| compound | symmetry | system | functional | remark | result |
|---|---|---|---|---|---|
| beta-Nb2C | - | - | DFT (r2SCAN) | - | total magnetic moment per atom 0.00 μ_B/atom |
| PdAs2 | Pa-3 | - | DFT (r2SCAN) | - | E_f -0.34 eV/atom |
| ZrNi4Sn | F-43m | - | DFT (r2SCAN) | - | E_f -0.36 eV/atom |
| LuAcWO6 | P-31c | - | the learned potential PET-MAD, at its own relaxed structure and not DFT's | - | volume of the structure optimised with an ML potential alone 14.80 A^3/atom; formation energy from geometry optimization with a machine learning interatomic potential alone -3.240 eV/atom; energy above hull (E_hull) from relaxation with only a machine learning interatomic potential 39 meV per atom |
| YW3B2 | P6/mmm | - | DFT-PBE | - | total magnetic moment per atom 0.00 μ_B/atom |
| CaBe2B2O6 | P1 | - | derived from r2SCAN and from AFQMC on cohesion (with the RPA's size correction) | - | cohesive energy density (CED) by auxiliary-field QMC 0.747 eV/Å³ |
| Hf4Nb2O13 | P-1 | - | DFT-PBE | - | cell volume per atom 16.4 A^3/atom |
| NaDyS2 | R-3m | - | r2SCAN+rVV10 | - | volumetric mass density 4.68 g/cm³; formation energy ΔE_cp relative to the most competing phases -147 meV per atom |
| half-Heusler ErNiSb | F-43m | - | hybrid DFT (HSE06) | 4f levels left out | calculated lowest direct bandgap 1.54 eV |
| Li2Zn(CO3)2 | P1 | - | hybrid DFT (HSE06) | - | cell volume per atom 10.7 A^3/atom |
| NaCrTe | P4/nmm | - | DFT (r2SCAN) | - | total magnetic moment per atom 0.00 μ_B/atom |
| Ba2AuP | I41/amd | - | DFT (r2SCAN) | - | volumetric mass density 5.67 g/cm³; cohesive energy (E_coh) 3.72 eV/atom |
| ErMoGa5 | P4/mmm | - | DFT (r2SCAN) | - | volumetric mass density 7.91 g/cm³; formation energy ΔE_cp relative to the most competing phases 142 meV per atom; D(E_F) 0.37 per eV per atom |
| CsNaTe | P4/nmm | - | r2SCAN+rVV10 | - | cell volume per atom 39.5 A^3/atom |
| Cs5AuSe2 | Cm | - | hybrid DFT (HSE06) | - | E_f -0.87 eV/atom |
| Pb4CuO4Br | C2/m | - | r2SCAN+rVV10 | - | cell volume per atom 21.0 A^3/atom |
| CsMgSb | P4/nmm | - | DFT (r2SCAN) | - | E_f -0.75 eV/atom |
| Rb3Pt2Sc3S10 | Cm | start: r²SCAN | G0W0@r2SCAN | - | minimum direct G0W0 band gap (r2SCAN starting point) 2.73 eV; minimum direct gap minus fundamental gap from G0W0 on top of r2SCAN 0.04 eV |
| Cs2TcBr6 | Fm-3m | - | DFT (r2SCAN) | - | cell volume per atom 35.4 A^3/atom |
| MgB2O4 | Pc | - | DFT (r2SCAN) | - | modulus of elasticity in shear 102 GPa; modulus of elasticity 255 GPa |
| CoSeI | Pmmn | - | r2SCAN+rVV10 | - | volumetric mass density 6.12 g/cm³; formation energy ΔE_cp relative to the most competing phases 62 meV per atom; cohesive energy (E_coh) 3.29 eV/atom; D(E_F) 0.27 per eV per atom |
| Na2PbTiO4 | Cm | - | DFT (r2SCAN) | - | calculated E_gap 3.80 eV |
| Li2CoW2O8 | P-1 | - | DFT (r2SCAN) | - | E_f -2.23 eV/atom |
| FeSbO4 | Cmmm | - | r2SCAN+U | - | maximum local magnetic moment 4.03 μB; magnetization 0.00 T |